Computed values

Calculations on a self-trapped hole center in the peroxide configuration (q = +2) in a low-density (4.75 g/cm³) a-InGaZnO4 model (in a few-Å radius around an O site at the VB edge, original nearest neighbors Zn 1.92 Å, Zn 1.94 Å, In 2.12 Å) with r2SCAN (remark: a learned potential made the glass; not checked against measurements, and a related check on crystals missed; one site in one model; includes a lasting rearrangement of the glass; the holes would rather be in the valence band) yield a charge-state transition level (0/2+) under the CBM of 1.62 eV and a charge-state transition level (0/2+) referenced to the VBM of -0.17 eV.
Calculations on MoO2Cl2 adsorbed on a full inhibitor layer of trimethoxy(phenyl)silane (bound by SiPh(OMe)3 + H* → SiC8H11O2* + CH4O; 2.1 per nm²), less one molecule per cell, on amorphous SiO2 with 4.1 OH/nm² (1.45 nm² supercell) with transition-state theory on rev-vdW-DF2//r2SCAN+rVV10 (remark: not checked against measurements; one patch of a glass that a learned potential made; the reference layer relaxed to a lower form; the slab has a lower form; with estimated vibrations) yield an Arrhenius activation energy of molecular desorption at 400 °C of 0.78 eV, a log10(k_des/s⁻¹) for molecular desorption at 250 °C of 10.1, a log10(k_des/s⁻¹) for molecular desorption at 400 °C of 11.9 and a log10(k_des/s⁻¹) for molecular desorption at 550 °C of 12.9.
With transition-state theory on rev-vdW-DF2//r2SCAN+rVV10, we obtain for the reaction [C6H5N]H* + MoCl5 → [C6H5N]MoCl4* + HCl at a full inhibitor layer of aniline (bound by aniline → C6H6N* + H*; 1.7 per nm²), less one molecule per cell, on clean, unfunctionalized surface of amorphous HfO2 (at a gas pressure of 10 Pa, in a 1.19 nm² simulation cell) (remark: not checked against measurements; an upper limit; one patch of a glass that a learned potential made; other bonds change too; the reference layer relaxed to a lower form; with estimated vibrations) an Arrhenius desorption energy E_des of the gaseous product, T = 400 °C of 0.82 eV and a log10 of the rate coefficient for desorption of the gaseous product in s⁻¹ at 400 °C of 8.4.
With rev-vdW-DF2//r2SCAN+rVV10, we obtain for the SiH3Cl/Si(100) adsorption system, bare p(2×2) substrate with buckled dimers (intact molecule, surface coverage 0.85 nm^-2) (remark: the same calculation in r2SCAN+rVV10 missed its lab check; at best metastable, as a reacted form is lower in r2SCAN+rVV10) an adsorption energy (negative if bound) of -0.47 eV.